First-principles data

Sn4GeS5 (space group I4)
functional: DFT-r2SCAN
field gradient Vzz (Sn): 4.90 ×10²¹ V/m²
field gradient's asymmetry (Sn): 0.75
field gradient Vzz (Ge): -5.04 ×10²¹ V/m²
field gradient's asymmetry (Ge): 0.00
quadrupole coupling size (Ge): 23.9 MHz
highest NQR line (Ge): 3.98 MHz

Ca3ScRh8 (space group R3m)
functional: DFT-r2SCAN
field gradient Vzz (Sc): -0.25 ×10²¹ V/m²
field gradient's asymmetry (Sc): 0.00
quadrupole coupling size (Sc): 1.35 MHz
highest NQR line (Sc): 0.288 MHz